| Crystal | Symmetry | Functional | Remark | Magnetic moment per atom [Bohr magnetons per atom] |
|---|---|---|---|---|
| Y3Ru(PO4)4 | P1 | DFT (r2SCAN) | the magnetic order is undecided | 0.21 |